LaAg3Si2 [P6/mmm] / PBE / lowest optical phonon frequency at Γ (imaginary shown as negative) 56.35 cm-1